Simulation summary

Within r²SCAN+rVV10, amorphous Ti90Si10 oxide (remark: a learned potential made the glass) is found to have a mass per unit volume of 3.742 g/cc, an elastic modulus (E) of 121 GPa, an average cation coordination of 5.39, an average bond length of 1.906 Å and a per-atom formation energy of -3.24 eV atom⁻¹.
amorphous Al0.5Hf0.36Ta0.14O1.82 was studied in r²SCAN+rVV10 (remark: a learned potential made the glass), where its mass per unit volume equals 6.588 g/cc, its elastic modulus (E) equals 141 GPa, its average cation coordination equals 5.35, its average bond length equals 1.959 Å and its per-atom formation energy equals -3.38 eV atom⁻¹.
Within r2SCAN, amorphous Si0.73Al0.22Mg0.05O1.84 (remark: a learned potential made the glass) is found to have a static relative permittivity εr of 4.59.
amorphous In0.73Ge0.27O1.635 was studied in r²SCAN with HSE06's shift (remark: a learned potential made the glass), where its computed Tauc band gap equals 2.38 eV and its index of refraction at 633 nm equals 2.025.
Within r²SCAN with HSE06's shift, amorphous Y0.54Hf0.34Ti0.12O1.73 (remark: a learned potential made the glass) is found to have a computed Tauc band gap of 4.51 eV and an index of refraction at 633 nm of 2.053.
amorphous Hf0.65Zr0.22Al0.07Sc0.06O1.935 was studied in r²SCAN with HSE06's shift (remark: a learned potential made the glass), where its computed Tauc band gap equals 5.24 eV and its index of refraction at 633 nm equals 2.110.
amorphous Ge15Se64S21 was studied in r²SCAN with HSE06's shift (remark: a learned potential made the glass), where its index of refraction at 1550 nm equals 2.364.
Within r²SCAN with HSE06's shift, amorphous Zr0.55Ta0.21Al0.17Lu0.07O1.985 (remark: a learned potential made the glass) is found to have a computed Tauc band gap of 4.94 eV and an index of refraction at 633 nm of 2.108.
Within r2SCAN, amorphous Si88Zr12 oxide (remark: a learned potential made the glass) is found to have a static relative permittivity εr of 4.52.
Within r²SCAN with HSE06's shift, amorphous Al0.64Hf0.15Zr0.11Y0.1O1.63 (remark: a learned potential made the glass) is found to have a computed Tauc band gap of 5.75 eV and an index of refraction at 633 nm of 1.844.
Within r²SCAN with HSE06's shift, amorphous Ge10Sb20Se22Te48 (remark: a learned potential made the glass; this method failed a lab check: Tauc gap, between like materials) is found to have a computed Tauc band gap of 0.841 eV.
amorphous Ti59Zr22Bi19 oxide was studied in r²SCAN+rVV10 (remark: a learned potential made the glass), where its mass per unit volume equals 5.332 g/cc, its elastic modulus (E) equals 98.9 GPa, its average cation coordination equals 5.86, its average bond length equals 2.060 Å and its per-atom formation energy equals -3.07 eV atom⁻¹.
amorphous In17Se54Si29 was studied in r²SCAN with HSE06's shift (remark: a learned potential made the glass; this method failed a lab check: Tauc gap, between like materials), where its computed Tauc band gap equals 1.22 eV.
amorphous B0.53Al0.31Si0.16OxNy (N/(N+O) = 0.32) was studied in r²SCAN with HSE06's shift (remark: a learned potential made the glass), where its computed Tauc band gap equals 5.19 eV and its index of refraction at 633 nm equals 1.683.
amorphous Al$_{23}$Ge$_{10}$Zr$_{4.1}$O$_{62.8}$ was studied in r2SCAN (remark: a learned potential made the glass), where its static relative permittivity εr equals 10.1.
amorphous Sb31Se57Si6Te6 was studied in r²SCAN+rVV10 (remark: a learned potential made the glass), where its mass per unit volume equals 4.948 g/cc, its elastic modulus (E) equals 17.8 GPa, its mean coordination number equals 2.56, its average bond length equals 2.590 Å and its per-atom formation energy equals -0.208 eV atom⁻¹.
amorphous Si0.7B0.16Al0.14OxNy (N/(N+O) = 0.61) was studied in r2SCAN (remark: a learned potential made the glass), where its static relative permittivity εr equals 6.76.
amorphous Al0.73Na0.27O1.23 was studied in r²SCAN+rVV10 (remark: a learned potential made the glass), where its mass per unit volume equals 2.757 g/cc, its elastic modulus (E) equals 106 GPa, its average cation coordination equals 4.58, its average bond length equals 1.991 Å and its per-atom formation energy equals -3.01 eV atom⁻¹.
amorphous Se0.4Ge0.3S0.3 was studied in r²SCAN+rVV10 (remark: a learned potential made the glass), where its mass per unit volume equals 3.413 g/cc, its elastic modulus (E) equals 12.7 GPa, its mean coordination number equals 2.60, its average bond length equals 2.309 Å and its per-atom formation energy equals -0.214 eV atom⁻¹.
Within r²SCAN with HSE06's shift, amorphous Ge44Sb17Se39 (remark: a learned potential made the glass; this method failed a lab check: Tauc gap, between like materials) is found to have a computed Tauc band gap of 0.559 eV.
amorphous S44Sb43Se13 was studied in r²SCAN with HSE06's shift (remark: a learned potential made the glass; this method failed a lab check: Tauc gap, between like materials), where its computed Tauc band gap equals 1.45 eV.
amorphous In0.69Zn0.15Ga0.08Sn0.08O1.465 was studied in r²SCAN with HSE06's shift (remark: a learned potential made the glass), where its index of refraction at 633 nm equals 2.125.
amorphous Sb14S76Se10 was studied in r2SCAN (remark: a learned potential made the glass), where its static relative permittivity εr equals 8.30.
Within r²SCAN+rVV10, amorphous B0.31Si0.3Mg0.27Al0.12O1.515 (remark: a learned potential made the glass) is found to have a mass per unit volume of 2.529 g/cc, an elastic modulus (E) of 77.4 GPa, an average cation coordination of 3.98, an average bond length of 1.716 Å and a per-atom formation energy of -2.87 eV atom⁻¹.
amorphous La64Hf36 oxide was studied in r²SCAN with HSE06's shift (remark: a learned potential made the glass), where its computed Tauc band gap equals 5.24 eV and its index of refraction at 633 nm equals 2.071.
Within r²SCAN+rVV10, amorphous Ga15Sb10Te67Se8 (remark: a learned potential made the glass) is found to have a mass per unit volume of 5.543 g/cc, an elastic modulus (E) of 21.0 GPa, a mean coordination number of 2.71, an average bond length of 2.745 Å and a per-atom formation energy of -0.101 eV atom⁻¹.
Within r2SCAN, amorphous Y0.86Hf0.14O1.57 (remark: a learned potential made the glass) is found to have a static relative permittivity εr of 18.6.
Within r²SCAN+rVV10, amorphous Ag13Ge19Sb38Te30 (remark: a learned potential made the glass) is found to have a mass per unit volume of 6.281 g/cc, an elastic modulus (E) of 34.6 GPa, a mean coordination number of 3.64, an average bond length of 2.813 Å and a per-atom formation energy of 0.0792 eV atom⁻¹.
amorphous Al0.47Ca0.4Si0.13O1.365 was studied in r²SCAN+rVV10 (remark: a learned potential made the glass), where its mass per unit volume equals 2.894 g/cc, its elastic modulus (E) equals 83.4 GPa, its average cation coordination equals 4.91, its average bond length equals 2.067 Å and its per-atom formation energy equals -3.26 eV atom⁻¹.
amorphous Zn65Hf30In5 oxide was studied in r²SCAN+rVV10 (remark: a learned potential made the glass), where its mass per unit volume equals 7.099 g/cc, its elastic modulus (E) equals 109 GPa, its average cation coordination equals 4.84, its average bond length equals 2.041 Å and its per-atom formation energy equals -2.38 eV atom⁻¹.
Within r²SCAN with HSE06's shift, amorphous Al40Hf34La26 oxide (remark: a learned potential made the glass) is found to have a computed Tauc band gap of 5.74 eV and an index of refraction at 633 nm of 1.938.
Within r²SCAN with HSE06's shift, amorphous Sn0.29In0.28Zn0.26Zr0.17O1.6 (remark: a learned potential made the glass) is found to have an index of refraction at 633 nm of 2.081.